aluminum (Al) (space group Fm-3m, cubic), Al-site Y impurity at the edge dislocation (b = 1/2⟨110⟩), Burgers vector 1/2⟨110⟩, line along ⟨112⟩, glide plane (111), one defect per 9.8 Å of line
functional: PBEsol
distance from Y to its nearest atom (in the bulk): 2.93 Å
Löwdin charge of Y (in the bulk): -0.08 e

side-chain bond scission in cyclo[C(C(CH2)(CH3))CHCHC(CH3)(O)CHCH]* to form cyclo[C(C(CH)(CH3))CHCHC(CH3)(O)CHCH]* and H* on Ru(10-11)
functional: optB88-vdW//rev-vdW-DF2
remark: the same calculation in rev-vdW-DF2 missed its lab check
activation barrier from the adsorbed reactant: 0.72 eV

non-crystalline In–Ga–Zn oxide with [In]:[Ga]:[Zn] = 1:3:2, Zn atom (bonded to 5 O; 3.80 Å from the defect) at interstitial H (charge -1; as H on metal; nearest metals Zn at 1.7 Å, Zn at 2.1 Å, Ga at 2.5 Å, In at 3.2 Å and Zn at 3.4 Å)
functional: r²SCAN
remark: such values missed their lab check; a learned potential made the glass; usually not the lowest form at this charge
quadrupole coupling C_Q of ⁶⁷Zn: -21.2 MHz
field-gradient asymmetry η: 0.44

BF3 on H-terminated Si(110), all top-layer Si dangling bonds capped by H, coverage 0.80 per nm², intact
functional: r²SCAN+rVV10
net Bader charge on the adsorbate: -0.04 e
vacuum level shift on adsorption: 0.06 eV

amorphous In-Ga oxide (In:Ga = 3:1), In atom (bonded to 6 O; to 5 O without the defect; 3.68 Å from the defect) at interstitial H (charge -1; as H on metal; nearest metals In at 1.8 Å, In at 1.9 Å, Ga at 2.8 Å, Ga at 3.2 Å and In at 3.5 Å)
functional: r²SCAN
remark: such values missed their lab check, which had only other elements; a learned potential made the glass; usually not the lowest form at this charge
quadrupole coupling C_Q of ¹¹⁵In: 249 MHz
field-gradient asymmetry η: 0.71

amorphous InGaZnO4 (a-InGaZnO4), Zn atom (with a share of the trapped electrons; neighbours O at 1.99, 1.99 and 2.17 Å; nearest metal Ga at 2.43 Å; 4.09 Å from the defect) at interstitial H (charge -1; as a hydroxyl; nearest metals In at 2.5 Å, Ga at 2.6 Å, Ga at 2.7 Å, In at 2.8 Å and Ga at 2.9 Å)
functional: r²SCAN
remark: not checked against measurements; a learned potential made the glass; metals trap two of the electrons, and in HSE06 such forms are almost never as stable as charge +1; without the cell's charged background, about 0.2 eV higher per unit of positive charge; with the core hole its sign may differ
initial-state Zn 1s binding-energy shift (relative to its element's mean in the defect-free film): 0.60 eV
initial-state Zn 1s binding-energy shift (relative to the same atom without the defect): 0.26 eV

gas-phase reaction SF → S + F
functional: CCSD(T)//PBE0-D3(BJ)
remark: not checked against measurements
bond dissociation enthalpy at 298 K: 339.5 kJ/mol

polar orthorhombic (Pca21) HfO2 with Ti on 3.12% of the cation sites, stress-free, one quasi-random Hf31TiO64 cell, uniform polarization reversal with oxygen crossing the cation planes, through Pbcm
functional: r²SCAN+rVV10
remark: not checked against measurements
switching barrier: 160.2 meV per formula unit
energy of the reversed state relative to the start, with the dopants left in place: 0.0 meV per formula unit
spontaneous polarization (half the charge switched along c): 68.3 μC/cm²

amorphous SiCN:H with a hydrogen content of 21 at.% (simulation cell Si46N32C26H28), reaction Si-H + NH3 → Si-NH2 + H2 of one molecule with one Si-H bond, mean over 3 typical bonds
functional: r²SCAN on r²SCAN+rVV10 geometries
remark: the same calculation in r2SCAN+rVV10 missed its lab check on reaction energies; the glass is a bond-switching model; this glass's gap and easiest reactions may be those of defects
reaction energy (from the free gas and the empty glass, with the by-product removed to the gas, negative if favourable): 0.17 eV

initially bare MgO(100), after adsorbing 5.7 HBr per nm², 1.41 nm² cell
functional: HSE06//r²SCAN+rVV10
remark: a rebuilt layer, which a real surface needn't reach
shift of the vacuum level from the unmodified surface (against the potential deep in the slab): 2.86 eV

m-ZrO2 (110) slab in vacuum (P21/c, 4 cation layers), bare
functional: r²SCAN+rVV10
remark: not checked against measurements
surface energy (mean of both faces): 1.6 J/m²
energy relative to the bulk monoclinic (P21/c) phase: 982.8 meV per cation
magnitude of the difference between its faces' vacuum levels: 0.00 eV

bare TiN(100), Ru atom (in O3Ru; bonded to 3 O, and to N of the surface) of the adsorbed product of the step RuO4 → RuO3* + O*, coverage 0.86 per nm²
functional: PBEsol ΔSCF on r²SCAN+rVV10 geometries
remark: not checked against measurements; may be in another magnetic state; the product may have lower forms; less sure for a transition metal in a compound
core-level Ru 3d5/2 binding-energy shift (relative to Ru bonded to 4 O in gaseous RuO4, after adding the adsorbate-free surface's work function): -12.11 eV

β-Si3N4(0001) surface with 6.0 NH2/nm² and 6.0 NH/nm², reaction N-H* + N-Hf(NEtMe)3* → (N)2Hf(NEtMe)2* + HNEtMe (later ligand exchange; following N-H* + Hf(NEtMe)4 → N-Hf(NEtMe)3* + HNEtMe; the grafted Hf is bonded to one NH and one NH2 of the surface), 1.50 nm² cell
functional: HSE06-D3(BJ)//r²SCAN+rVV10
remark: r2SCAN+rVV10 missed its lab check on barriers
activation barrier: 0.62 eV
reverse barrier (from the adsorbed products): 0.65 eV

Ir(111) surface step NH3(a) → NH2(a) + H(a) (1.2 MeCp/nm² preadsorbed), 1.61 nm² cell
functional: rev-vdW-DF2
remark: this method missed its lab check on clean surfaces' barriers; any barrier to entering the layer is left out
energy of the transition state relative to the gas-phase reactant: 0.16 eV

wurtzite-type Ga0.75Sc0.25N with gadolinium substituted on 16.7% of the cation sites, stress-free, one quasi-random Ga28Sc12Gd8N48 cell
functional: r²SCAN+rVV10
effective coordination number of Ga: 3.9
mean bond length of Ga: 1.970 Å
effective coordination number of Gd: 4.1
mean bond length of Gd: 2.253 Å
effective coordination number of Sc: 4.0
mean bond length of Sc: 2.097 Å

the reaction cyclo[C(CH2CH3)(SiCl)CHCHCHCH]* → cyclo[C(CH2CH3)(Si)CHCHCHCH]* + Cl* on Ni/Si-terminated NiSi(111)
functional: rev-vdW-DF2
remark: not checked against measurements; the surface itself rearranges
reaction energy (each species adsorbed separately): -0.47 eV

bcc W(110) roughened by 0.5 monolayer of its own atoms on random lattice sites, mean of 2 samples, 114 Å² surface cell
functional: PBEsol + Boltzmann transport
remark: the same calculation in r2SCAN missed its lab check
diffuseness 1 - p of electron scattering (share of drift momentum lost, 0 if specular): 0.725
added resistivity times thickness per surface of a thick film (averaged over current directions): 9.73 μΩ cm nm
added resistivity times thickness per surface of a thick film (current along [001]): 12.04 μΩ cm nm
added resistivity times thickness per surface of a thick film (current along [1-10]): 7.42 μΩ cm nm

α-quartz SiO2 (space group P3221), Mg on Si's site next to interstitial H, charge -1, atom: Mg with 4 O at 1.84 to 2.07 Å, part of the defect
functional: HSE06 ΔSCF on r²SCAN geometries
remark: such values missed their lab check, which had only other elements; the frozen core may make Mg's shifts 10 to 20% too large
core-level Mg 2p binding-energy shift (relative to Mg on Si's site at charge -2): 1.84 eV

the reaction HMe-amd* → Me-amd* + H* on Ni-terminated δ-Ni2Si(100) (axes b < a < c), HMe-amd: N,N'-dimethylacetamidine, Me-amd: N,N'-dimethylacetamidinate
functional: rev-vdW-DF2
remark: this method missed its lab check
activation barrier from the adsorbed reactant: 0.92 eV
energy of the transition state relative to the gas-phase reactant: -1.06 eV

rhodium (Rh) (space group Fm-3m, cubic), freestanding 0.76 nm thick membrane with (100) surface orientation, made, 4 atomic layers, with 6.9 Cl atoms/nm² adsorbed in an ordered layer on the top face, 300 K, current along [011]
functional: RPBE on rescaled r²SCAN geometries
remark: not checked against measurements
ballistic conductance per width: 13.7 G₀/nm
ballistic conductance per cross-sectional area: 1.38 ×10¹⁵ S/m²
ratio to the bulk's ballistic conductance per area: 0.610
ratio to the bulk's conductivity (at the same constant relaxation time): 0.364

the reaction CH2C* → CH2* + C* on Al-terminated Al3Ti(110)
functional: rev-vdW-DF2
remark: not checked against measurements
reaction energy (each species adsorbed separately): 0.65 eV

Ga(CH3)3 on the clean Pt (111) face, coverage 0.94 per nm², reacted: split into GaCH3 (on Pt) and 2 × CH3 (on Pt), 2 Ga-C bonds opened
functional: vdW-DF2
shortest bond from adsorbate Ga to surface Pt: 2.52 Å

a 6-atom In cluster on bare α-Al2O3(0001), lowest flat-lying form
functional: r²SCAN+rVV10
remark: the flat form isn't level
shortest In-In distance within the cluster: 2.83 Å
shortest distance to a surface O atom: 2.29 Å
net Bader charge on the cluster: 1.13 e
net Hirshfeld spin moment on the cluster: 0.0 μB
adhesion energy against the free cluster frozen in this shape (positive if bound): 6.44 eV

rutile SnO2 (space group P42/mnm), Si on O's site
functional: r²SCAN with HSE06 band edges
remark: an unsure finite-size correction
zero phonon line (hole capture at charge +5): 1.65 eV
relaxation energy (hole capture at charge +5): 0.92 eV
mean phonon energy (hole capture at charge +5): 47 meV
lower bound on the Huang Rhys factor (hole capture at charge +5): 19.5
classical barrier to nonradiative capture (hole capture at charge +5): 0.15 eV
emission width at 300 K (hole capture at charge +5): 0.58 eV

Si-terminated fluorite CoSi2(111) roughened by 0.5 monolayer of its own atoms on random lattice sites, mean of 2 samples, cut with its top layer 0.77 Å above the next (Co) layer, 147 Å² surface cell
functional: r²SCAN + Boltzmann transport
remark: this method missed its lab check on pure metals; a lower electronic state was found but not used
diffuseness 1 - p of electron scattering (share of drift momentum lost, 0 if specular): 0.790
added resistivity times thickness per surface of a thick film: 14.91 μΩ cm nm

initially bare Mo(110), after adsorbing 14.3 F per nm², removal of one surface atom as MoF4(g), 0.84 nm² cell
functional: RPBE//r²SCAN+rVV10
remark: not checked against measurements; an upper bound
removal energy (at the easiest site found, with any ligands taken from the surface): 3.40 eV

ligand-exchange pathway from B(CH3)3 + Si2H6 to BH(CH3)2 + CH3SiH2SiH3 in the gas phase
functional: transition-state theory with Eckart tunneling on ωB97M-V//ωB97X-D3(BJ)
remark: not checked against measurements
log10 of the rate constant in cm³ molecule⁻¹ s⁻¹ (100 °C, high-pressure limit): -31.1
log10 of the rate constant in cm³ molecule⁻¹ s⁻¹ (200 °C, high-pressure limit): -27.7
log10 of the rate constant in cm³ molecule⁻¹ s⁻¹ (300 °C, high-pressure limit): -25.4
log10 of the rate constant in cm³ molecule⁻¹ s⁻¹ (400 °C, high-pressure limit): -23.7

amorphous In-Ga-Zn oxide (In:Ga:Zn = 2:1:3), O atom (bonded to 2 In and 1 Zn at 1.96 to 2.06 Å), defect-free, quenched sample 2
functional: HSE06 on r²SCAN geometries
remark: such values missed their lab check; a learned potential made the glass
quadrupole coupling C_Q of ¹⁷O: -3.84 MHz

Cu2O(100) with 5.6 bridging OH/nm² (model of native copper oxide), reaction O-[C3H9Si]* + MoCl5 → O-MoCl4* + [C3H9Si]Cl at a full inhibitor layer of (dimethylamino)trimethylsilane (bound by SiMe3(NMe2) + H* → SiC3H9* + C2H7N; 2.8 per nm²), less one molecule per cell,, 1.43 nm² cell
functional: r²SCAN+rVV10
remark: an unconfirmed saddle
reacting Si-Cl distance at the transition state: 2.22 Å
reacting Mo-O distance at the transition state: 1.88 Å
reacting Si-O distance at the transition state: 2.28 Å
reacting Mo-Cl distance at the transition state: 2.51 Å

the reaction Al(CH3CH(CH2)CH3)3(g) + Co(CH2CHCH2)(CO)3(g) → CoAl(s) + 3 CH3C(CH2)CH3(g) + 3/2 C2H2(g) + 3 CO(g) + 5/2 H2(g)
functional: rev-vdW-DF2
remark: this method missed its lab check, putting depositions too far uphill
electronic reaction energy: 6.83 eV
reaction free energy with each gas at 1 bar (200 °C): 0.46 eV
reaction free energy with each gas at 1 bar (300 °C): -0.67 eV
reaction free energy with each gas at 1 bar (400 °C): -1.81 eV

Cu (single atom) / free-standing pristine hexagonal SiO2 bilayer
functional: HSE06+rVV10 on r²SCAN+rVV10 geometries
remark: not checked against measurements; a trap on the path costs more to leave
barrier to pass through the sheet from where it lands: 0.26 eV

C (space group Fd-3m), Ti on C's site, charge 0, atom: C with 4 C at 1.53 to 1.58 Å and 1 Ti at 2.54 Å, 2.5 Å from the defect
functional: r²SCAN ΔSCF
remark: such values missed their lab check
core-level C 1s binding-energy shift (relative to the perfect crystal): 0.49 eV
initial-state part of the C 1s shift (relative to the perfect crystal): 0.62 eV
final-state (screening) part of the C 1s shift (relative to the perfect crystal): -0.13 eV